First-principles data

Formula & Space group & Case & experiment & Functional & Remark & Result \\
\hline
Heusler FeCo2Ge & Fm-3m & - & - & mBEEF & - & density of states N(E) averaged over approximately E$_{F}$ ± 0.4 eV 0.314 states/eV per atom; largest on-site spin moment 3.087 Bohr magnetons \\
titanium copper germanide (Ti$_{3}$Cu$_{4}$Ge$_{2}$) & P$\bar{6}$2m, No. 189 & (10$\bar{1}$0) slab, 10.6-Å-thick slab & - & DFT-HSE06 & - & calculated band gap E$_{g}$ 0.00 eV \\
IrAl$_{2}$ intermetallic & Cmcm, No. 63 & (001) slab, 23.1-Å-thick slab & - & BEEF-vdW & - & calculated band gap E$_{g}$ 0.00 eV \\
Hf$_{2}$Cu$_{2}$Ga intermetallic & P4/mbm, No. 127 & - & - & MACE-MPA-0 (machine-learned potential) & - & second-order elastic constant C$_{44}$ 54.46 GPa; Hill-averaged Poisson ratio 0.335; longitudinal acoustic velocity (polycrystalline average) 3.943 km s⁻¹; polycrystalline shear wave velocity 1.964 km s⁻¹; Debye temperature from elastic wave velocities 256.3 K \\
ramsdellite-type TiO$_{2}$ & - & point defect $\mathrm{Ca_{Ti}}$, 12.5% Ca doping & undoped TiO2 (phase not stated): band gap 3.0 eV (bulk) & DFT-r2SCAN & - & calculated max. energy gap near E$_{F}$ 1.576 eV; calculated gap between the highest occupied and lowest unoccupied levels 1.127 eV \\
Sc5NiAg4 & P4/mmm & (110) surface, 9.3 Å film & - & DFT-PBEsol & - & density of states N(E) averaged over approximately E$_{F}$ ± 0.2 eV 0.984 states/eV per atom \\
calcium tin sulfide (CaSn$_{3}$S$_{4}$) & Cmmm, No. 65 & point defect $\mathrm{P_{S}}$ (next to 2 Ca and 4 Sn), 1 of 16 replaced & - & SevenNet-l3i5 (machine-learned potential) & doubtful: the cells may differ in a second way, such as a distortion that only some of them made, so their differences needn't come from the stated change & ΔE$_{sub}$ 0.93 eV \\
TaFe2Pt & I-4m2 & (100) surface, 7.4 Å film & - & DFT-PBEsol & - & E$_{vac}$ − E$_{F}$ 4.60 eV \\